Simulation summary

| Compound | Space group | System | Method | Electron affinity (EA) [eV] |
|---|---|---|---|---|
| HfSnS3Se | Imm2 | (110) surface, 5.2 Å film | r2SCAN+SOC | 4.68 |